Crystal & Case & Functional & Remark & Result \\
\hline
amorphous SiO$_2$ with a surface OH density of 4.1 nm⁻² & Cl atom (in Cl4Si2; bonded to Si; one of 4 alike) of the adsorbed product of the step O-H* + O-Si(SiCl3)Cl2* → (O)2Si(SiCl3)Cl* + HCl (earlier: Si2Cl6 binds at O-H and loses Cl as HCl; SiCl3 = trichlorosilyl), θ = 0.69 nm⁻² & r2SCAN ΔSCF on r2SCAN+rVV10 geometries & not checked against measurements; one small patch, and a learned potential made the glass; the surface is metastable, as it has a lower form; the product may have lower forms & ΔE$_B$(Cl 2p3/2) relative to Si-bonded Cl in Si$_2$Cl$_6$ gas -0.72 eV; Cl 2p3/2 initial-state shift vs. Si-bound Cl in Si$_2$Cl$_6$(g) -0.21 eV; core-hole screening part of the Cl 2p3/2 CLS relative to Cl bonded to Si in an isolated Si$_2$Cl$_6$ molecule -0.51 eV \\
Ir(111), with a quarter layer of O in fcc hollows (2×2) & Cl atom (in CH3Cl2Si; bonded to Si, and to Ir of the surface) of reacted SiMeCl3 (split into CH3Cl2Si (on Ir and O) and Cl (on Ir)), coverage 0.98 per nm² & r2SCAN ΔSCF on r2SCAN+rVV10 geometries & not checked against measurements; other products may be lower & core-level Cl 2p3/2 binding-energy shift (relative to Cl bonded to Si in gaseous SiMeCl3, after adding the adsorbate-free surface's work function) -1.43 eV; initial-state part of the Cl 2p3/2 shift (relative to Cl bonded to Si in gaseous SiMeCl3, after adding the adsorbate-free surface's work function) 1.29 eV; final-state (screening) part of the Cl 2p3/2 shift (relative to Cl bonded to Si in gaseous SiMeCl3, after adding the adsorbate-free surface's work function) -2.72 eV \\